Computed values

amorphous Al₂O₃/bixbyite In₂O₃(001) heterostructure containing a near-interface N_O center with extra H, 0.1 Å inside the bixbyite In₂O₃ layer, measured from interface 1 by r²SCAN (remark: one site in one model; shallow levels aren't counted; the passivant doesn't stay bonded at the defect; includes a wider rearrangement of the stack) => equilibrium charge state (E_F at the VBM of bixbyite-phase In₂O₃) 4 e, stable defect charge at E_F − E_VBM = E_g in bixbyite In₂O₃ 0.00 e